Sc2InN3 (Immm), +3% uniaxial strain along [100] by r2SCAN => maximum distance from Sc to its first-shell neighbors 2.320 Å, mean ε_trans -0.591 %
ScMo5 (C2/m), at 3 GPa by r2SCAN => maximum distance from Sc to its first-shell neighbors 3.167 Å, volumetric strain -1.393 %